DFT results

Q: What does rSCAN give for BaAl2TiO6 (space group P4/mmm)?
A: The electron effective mass m* is 1.05 m_0.